DFT results

Ga₂HgS₂Se₂ [C2] by DD-RSH-CAM => computed minimum direct energy gap 2.514 eV